Computed values

## trigonal PbCo2Ir2GeO12 (P31m, no. 157)
MS1 results
remark: doubtful: it includes the strain energy of another functional's geometry
mixing energy relative to IrCoPbO6 and IrCoGeO6 in the P-31m structure: -4.054 meV atom⁻¹